DFT results

Compound, Symmetry, Case, Functional, Remark, Isotropic ⁶⁹Ga hyperfine coupling a [MHz], Axial ⁶⁹Ga hyperfine coupling b (A∥ = a + 2b) [MHz]
wurtzite gallium mononitride, -, "V(Ga)-Al(Ga) pair, charge -2, spin 1/2, about C1 symmetry, nucleus: Ga with 4 N at 1.92 to 1.95 Å, 1.93 Å from the atom with the most spin", PBEsol on HSE06 geometries, the isotropic part lacks core polarization, -72.1, 2.93
β-gallia, "C2/m, no. 12", "Ni(Ga) center, charge -1, spin 1, on the Ga site with 6 O at a mean 2.00 Å, about Cs symmetry, nucleus: Ga with 6 O at 1.95 to 2.09 Å, 3.06 Å from the atom with the most spin, mean of 2 alike", PBEsol on HSE06 geometries, the isotropic part lacks core polarization, -10.3, 0.43
InGaZnO4 (indium gallium zinc oxide), "P2/m, no. 10", "V(Zn)-Si(Ga) pair, Ga and Zn ordered in rows, charge 0, spin 1/2, about C1 symmetry, nucleus: Ga with 4 O at 1.83 to 1.88 Å, 2.45 Å from the atom with the most spin", PBEsol on HSE06 geometries, this charge is never the stable one; the isotropic part lacks core polarization, -33.8, 0.59